Calculated properties

With r2SCAN+rVV10, we obtain for the reaction OH* + SiMe3(NHSiMe3) → hmds* + H2O (SiMe3(NHSiMe3) = hexamethyldisilazane) on amorphous HfO2 surface bearing 6.7 OH groups per nm² (1.19 nm² cell) (remark: one patch of a glass that a learned potential made) a Bader charge on the reacting Hf atom in the transition state of 2.72 e, a Bader charge on the reacting O atom in the transition state of -1.31 e, a Bader charge on the reacting N atom in the transition state of -2.20 e and a Bader charge on the reacting H atom in the transition state of 0.58 e.